Calculated properties

| Compound | Symmetry | System | Theory | Remark | Result |
|---|---|---|---|---|---|
| tetragonal AgIrZn2 | I-4m2, No. 119 | at the lattice parameters of MgIrZn2 | r2SCAN | - | mean distance to the nearest neighbour 2.664 Å; mean distance from the Ag site to its 12 nearest neighbours 2.735 Å |
| trigonal WRuAl | P3_112, No. 151 | at the lattice parameters of WCuAl | r2SCAN | - | mean distance to the nearest neighbour 2.599 Å; mean distance from the Ru site to its 12 nearest neighbours 2.720 Å |
| β-ZrMo2O8 | - | [010] axis strained by -2.4%, remaining dimensions unchanged | r2SCAN | - | mean distance to the nearest neighbour 1.823 Å; shortest distance from Mo to its first shell of neighbours 1.683 Å; longest distance from Mo to its first shell of neighbours 2.058 Å |
| hexagonal Cd2MnSe3 | P6_3mc, No. 186 | at the lattice parameters of Cd2MnS3 | r2SCAN | - | mean distance to the nearest neighbour 2.490 Å; mean distance from the Se site to its 4 nearest neighbours 2.511 Å |
| cubic MgHf3N4 | Pm-3m, No. 221 | [001]–[110] shear strain: +1.2% | r2SCAN | - | mean distance to the nearest neighbour 2.243 Å; shortest distance from N to its first shell of neighbours 2.243 Å; longest distance from N to its first shell of neighbours 2.243 Å |
| RbBiSTe | R3m | on the lattice of CsBiSTe | PBEsol | - | mean distance to the nearest neighbour 3.071 Å; mean distance from the Rb site to its 6 nearest neighbours 3.573 Å |
| monoclinic ordered Cd0.25Zn0.75Se | Pm, No. 6 | at the lattice parameters of MgZn3Se4 | r2SCAN | - | mean distance to the nearest neighbour 2.454 Å; mean distance from the Cd site to its 4 nearest neighbours 2.600 Å |
| tetragonal K2ZnCl4 | I4/mmm, No. 139 | at the lattice parameters of Rb2ZnCl4 | HSE06 | - | mean distance to the nearest neighbour 2.715 Å; mean distance from the K site to its 9 nearest neighbours 3.449 Å |
| cubic Ca3AlO | Pm-3m, No. 221 | at the lattice parameters of Ca3InO | r2SCAN | - | mean distance to the nearest neighbour 2.638 Å; mean distance from the Al site to its 12 nearest neighbours 3.445 Å |
| monoclinic BaSrBi2S5 | Cm, No. 8 | [100]–[010] shear strain: +3.6% | r2SCAN | - | mean distance to the nearest neighbour 2.812 Å; shortest distance from Sr to its first shell of neighbours 2.990 Å; longest distance from Sr to its first shell of neighbours 3.334 Å |
| orthorhombic TaWMo4 | Cmmm, No. 65 | -3% biaxial strain parallel to (010), zero out-of-plane strain | r2SCAN | - | mean distance to the nearest neighbour 2.682 Å; shortest distance from Mo to its first shell of neighbours 2.670 Å; longest distance from Mo to its first shell of neighbours 2.709 Å |
| SrAl2S2Se2 | Cccm | on the lattice of SrGa2S2Se2 | r2SCAN | - | mean distance to the nearest neighbour 2.435 Å; mean distance from the Al site to its 4 nearest neighbours 2.338 Å |
| MnAl | Pm-3m | +1.6% biaxial strain in the (110) plane, other dimensions held | r2SCAN | - | mean distance to the nearest neighbour 2.644 Å; shortest distance from Al to its first shell of neighbours 2.644 Å; longest distance from Al to its first shell of neighbours 2.672 Å |
| orthorhombic NbMoSi2 | Imm2, No. 44 | at the lattice parameters of NbMoAs2 | r2SCAN | - | mean distance to the nearest neighbour 2.552 Å; mean distance from the Si site to its 6 nearest neighbours 2.591 Å |
| C40 VSi2 | - | [11-20]–[1-100] shear strain: +1.5% | r2SCAN | - | mean distance to the nearest neighbour 2.471 Å; shortest distance from V to its first shell of neighbours 2.487 Å; longest distance from V to its first shell of neighbours 2.669 Å |
| orthorhombic IrAlS | Pmn2_1, No. 31 | at the lattice parameters of IrGaS | r2SCAN | - | mean distance to the nearest neighbour 2.354 Å; mean distance from the Al site to its 6 nearest neighbours 2.639 Å |
| SrLaAg2Si2 | P-3m1 | on the lattice of SrLaAg2Ge2 | r2SCAN | - | mean distance to the nearest neighbour 2.840 Å; mean distance from the Si site to its 3 nearest neighbours 2.596 Å |
| rhombohedral ordered Sn0.25Si0.75 | R3m, No. 160 | at the lattice parameters of GeSi3 | r2SCAN | - | mean distance to the nearest neighbour 2.321 Å; mean distance from the Sn site to its 4 nearest neighbours 2.451 Å |
| rhombohedral Cr3N2 | R-3m, No. 166 | [1-100] axis strained by -2.4%, remaining dimensions unchanged | r2SCAN | - | mean distance to the nearest neighbour 1.951 Å; shortest distance from N to its first shell of neighbours 1.939 Å; longest distance from N to its first shell of neighbours 2.014 Å |
| tetragonal Al4NSb3 | I-42m, No. 121 | [110] axis strained by +4.5%, remaining dimensions unchanged | r2SCAN | - | mean distance to the nearest neighbour 2.246 Å; shortest distance from Al to its first shell of neighbours 1.973 Å; longest distance from Al to its first shell of neighbours 1.985 Å |
| tetragonal MoNi2Al | P4/mmm, No. 123 | [110]–[001] shear strain: +1.5% | r2SCAN | - | mean distance to the nearest neighbour 2.487 Å; shortest distance from Ni to its first shell of neighbours 2.438 Å; longest distance from Ni to its first shell of neighbours 2.675 Å |
| trigonal ZrSnSe2Te2 | P3m1, No. 156 | at the lattice parameters of ZrTiSe2Te2 | r2SCAN+rVV10 | - | mean distance to the nearest neighbour 2.748 Å; mean distance from the Sn site to its 6 nearest neighbours 2.787 Å |
| tetragonal Cd4SnS5 | I4/mmm, No. 139 | at the lattice parameters of Pb4SnS5 | r2SCAN | - | mean distance to the nearest neighbour 2.768 Å; mean distance from the Cd site to its 6 nearest neighbours 2.947 Å |
| tetragonal CaPbTi2O6 | P4mm, No. 99 | - | r2SCAN | doubtful | mean distance to the nearest neighbour 1.985 Å; lattice constant c 8.327 Å; mean distance from the Ca site to its 12 nearest neighbours 2.802 Å |